Simulation summary

Crystal & Space group & Functional & Remark & Result & experiment \\
\hline
B6P & R-3m & r2SCAN meta-GGA & - & maximum phonon frequency 1067 cm^-1; mean vibrational frequency 688 cm^-1; Debye temperature from the mean phonon frequency 1319 K; maximum phonon gap 29 cm^-1; phonon zero-point energy E$_{ZP}$ 127.9 meV atom⁻¹; isochoric specific heat capacity (298 K) 0.830 J/(g K) & Debye temperature = 1160 K (boron carbide type, from elastic constants, sound velocities) \\
ZrF4 & P42/m & r2SCAN meta-GGA & - & maximum phonon frequency 644 cm^-1; highest zone-center longitudinal optical phonon frequency 644 cm^-1; mean vibrational frequency 305 cm^-1; Debye temperature from the mean phonon frequency 586 K; maximum phonon gap 45 cm^-1; phonon zero-point energy E$_{ZP}$ 56.8 meV atom⁻¹ & - \\
rhombohedral gadolinium chromium borate & - & r2SCAN+U & - & maximum phonon frequency 1427 cm^-1; highest zone-center longitudinal optical phonon frequency 1423 cm^-1; mean vibrational frequency 551 cm^-1; Debye temperature from the mean phonon frequency 1057 K; maximum phonon gap 208 cm^-1; phonon zero-point energy E$_{ZP}$ 102.5 meV atom⁻¹ & - \\
Sr$_2$FeNbO$_6$ (strontium iron niobate) & P2$_1$/c, No. 14 & r2SCAN+U & - & maximum phonon frequency 817 cm^-1; mean vibrational frequency 311 cm^-1; Debye temperature from the mean phonon frequency 597 K; maximum phonon gap 139 cm^-1; phonon zero-point energy E$_{ZP}$ 57.9 meV atom⁻¹; isochoric specific heat capacity (298 K) 0.480 J/(g K) & - \\
Ag$_2$O(SO$_4$) & C2/m, No. 12 & r2SCAN meta-GGA & may be too low, without LO-TO splitting & maximum phonon frequency 1199 cm^-1 & - \\
Ag2PdF5 & C2/c & r2SCAN meta-GGA & - & maximum phonon frequency 563 cm^-1; highest zone-center longitudinal optical phonon frequency 550 cm^-1; mean vibrational frequency 212 cm^-1; Debye temperature from the mean phonon frequency 406 K; maximum phonon gap 37 cm^-1; phonon zero-point energy E$_{ZP}$ 39.4 meV atom⁻¹ & - \\
Ba$_2$S$_3$ & I4$_1$md, No. 109 & r2SCAN+rVV10 & - & maximum phonon frequency 479 cm^-1; mean vibrational frequency 155 cm^-1; Debye temperature from the mean phonon frequency 297 K; maximum phonon gap 219 cm^-1; phonon zero-point energy E$_{ZP}$ 28.8 meV atom⁻¹; isochoric specific heat capacity (298 K) 0.316 J/(g K) & - \\
PrTeCl & P4/nmm & r2SCAN+rVV10 & - & maximum phonon frequency 270 cm^-1; mean vibrational frequency 132 cm^-1; Debye temperature from the mean phonon frequency 253 K; maximum phonon gap 0 cm^-1; phonon zero-point energy E$_{ZP}$ 24.6 meV atom⁻¹; isochoric specific heat capacity (298 K) 0.237 J/(g K) & - \\